Computed values

| Crystal | Space group | System | Method | Result |
|---|---|---|---|---|
| Sc2NiRuGa2 | Pmma | 1 + 1 superlattice | MS-PBEl | DOS near E_F (about ±0.4 eV) 0.739 states/eV per atom |
| ordered NbMo2.5W2.5 | P2/m | 1 + 1 superlattice | r²SCAN | DOS near E_F (about ±0.4 eV) 0.457 states/eV per atom |
| Y3ZrIr2Rh2 | P4mm | 2 + 2 superlattice | MS2 | DOS near E_F (about ±0.4 eV) 0.527 states/eV per atom |
| MoPt3 | Pm-3m | - | SCAN+rVV10 | DOS near E_F (about ±0.4 eV) 0.784 states/eV per atom; spin polarisation in the vicinity of the Fermi level 45.11 %; largest local magnetic moment (spin contribution) 1.629 Bohr magnetons |
| TaZn3 | P-6m2 | - | LDA | DOS near E_F (about ±0.4 eV) 0.518 states/eV per atom |
| La4Zn2Al | R-3m | - | PBEsol | DOS near E_F (about ±0.4 eV) 1.049 states/eV per atom |
| AgCu2InBi2 | P-4m2 | - | r²SCAN | DOS near E_F (about ±0.4 eV) 0.353 states/eV per atom |
| Y10CP | R-3m | 2 + 2 superlattice | r2SCAN+D3(BJ)-ATM | DOS near E_F (about ±0.4 eV) 1.206 states/eV per atom |
| NbMnFe | Imma | - | r²SCAN | DOS near E_F (about ±0.4 eV) 1.340 states/eV per atom |
| HfTiWAl2Ga | P2/m | 2 + 2 superlattice | r²SCAN | DOS near E_F (about ±0.4 eV) 0.586 states/eV per atom |
| TiNi2SiGe | I4mm | 1 + 1 superlattice | r2SCAN-L | DOS near E_F (about ±0.4 eV) 0.727 states/eV per atom |
| Hf2TaNbSi2 | Pma2 | 1 + 1 superlattice | LDA | DOS near E_F (about ±0.4 eV) 0.543 states/eV per atom |
| TaRhCu | I4mm | - | mBEEF | DOS near E_F (about ±0.4 eV) 0.661 states/eV per atom |
| TaFe2Ni2Zn | Imm2 | 1 + 1 superlattice | LDA | DOS near E_F (about ±0.4 eV) 1.082 states/eV per atom; largest local magnetic moment (spin contribution) 0.000 Bohr magnetons; spin polarisation in the vicinity of the Fermi level -22.89 % |
| Pt2In3 | P-3m1 | - | LAK | DOS near E_F (about ±0.4 eV) 0.206 states/eV per atom |
| Y4PdPtAl2 | Pmm2 | 1 + 1 superlattice | r²SCAN | DOS near E_F (about ±0.4 eV) 0.846 states/eV per atom |
| HfTiI5Br | Amm2 | 2 + 2 superlattice | rev-vdW-DF2 | DOS near E_F (about ±0.4 eV) 0.532 states/eV per atom |
| Ta5Nb5Mn2 | Pmmm | 1 + 1 superlattice | LDA (VWN) | DOS near E_F (about ±0.4 eV) 1.051 states/eV per atom |
| CdTiGa2 | P4/mmm | - | rev-vdW-DF2 | DOS near E_F (about ±0.4 eV) 0.407 states/eV per atom |
| Hf2Zr2FeCoNi2 | Amm2 | 1 + 1 superlattice | HSE06 | DOS near E_F (about ±0.4 eV) 0.599 states/eV per atom |
| TiVMo2Se4Te4 | P3m1 | 1 + 1 superlattice | MVS | DOS near E_F (about ±0.4 eV) 0.336 states/eV per atom; spin polarisation in the vicinity of the Fermi level 8.43 %; largest local magnetic moment (spin contribution) 1.219 Bohr magnetons |
| Ta2NbMo3 | C2/m | - | v2-sregTM | DOS near E_F (about ±0.4 eV) 0.724 states/eV per atom |
| YHoGa4 | F-43m | 1 + 1 superlattice | r2SCAN+SOC | DOS near E_F (about ±0.4 eV) 0.666 states/eV per atom; largest local magnetic moment (spin contribution) 3.805 Bohr magnetons; largest orbital moment magnitude on any atom 1.145 Bohr magnetons |
| CdZn2BiSb | P3m1 | 3 + 3 superlattice | rSCAN | DOS near E_F (about ±0.4 eV) 0.268 states/eV per atom |
| HfVSe2S2 | P3m1 | 4 + 4 superlattice | rMS-RPBEl | DOS near E_F (about ±0.4 eV) 0.387 states/eV per atom; spin polarisation in the vicinity of the Fermi level 76.38 %; largest local magnetic moment (spin contribution) 1.417 Bohr magnetons |
| BaN2 (barium pernitride) | C2/c | - | r²SCAN | DOS near E_F (about ±0.4 eV) 0.518 states/eV per atom |
| NbS (niobium monosulfide) | P-6m2 | - | TPSS | DOS near E_F (about ±0.4 eV) 0.608 states/eV per atom |
| BaPdRuSiGe | C222 | 2 + 2 superlattice | PBEsol | DOS near E_F (about ±0.4 eV) 0.384 states/eV per atom |
| MgZnPd6Cu4 | P-3m1 | 1 + 1 superlattice | PBEsol | DOS near E_F (about ±0.4 eV) 0.274 states/eV per atom |
| CrB4 | Pnnm | - | r²SCAN | DOS near E_F (about ±0.4 eV) 0.108 states/eV per atom |
| CaPd2SiP | I4mm | - | PBEsol | DOS near E_F (about ±0.4 eV) 0.444 states/eV per atom |
| anti-CdI2-type dititanium oxide | P-3m1 | - | LDA | DOS near E_F (about ±0.4 eV) 0.440 states/eV per atom |